Computed values

* Ta (Im-3m), Bi on Ta's site at the 1/2⟨111⟩ edge dislocation, Burgers vector 1/2⟨111⟩, line along ⟨112⟩, glide plane (110), one defect per 8.0 Å of line: DFT (PBEsol) Bi nearest-neighbour distance at the dislocation core 2.89 Å, Löwdin charge on Bi at the dislocation core -0.07 e, separation between the most favourable binding site and the centre of the dislocation core 1.9 Å, Voronoi excess volume of its most favourable core site before segregation 11.5 %
* an extra Bi atom in amorphous Al2O3, charge -1, mean over cells' lowest sites: r2SCAN meta-GGA (remark: this method missed its lab check; a learned potential made the glass) distance between Bi and the closest atom 2.33 Å
* interstitial Bi in amorphous SiO2, in the +1 charge state, mean over the most stable site of each cell: r2SCAN meta-GGA (remark: this method missed its lab check; a learned potential made the glass) distance between Bi and the closest atom 2.49 Å
* bismuth interstitial in methylated silica glass (SiCOH) with two methyls per three silicon atoms, in the 0 charge state, mean over the most stable site of each cell: r2SCAN meta-GGA (remark: this method missed its lab check; the glass is a bond-switching model) distance between Bi and the closest atom 2.60 Å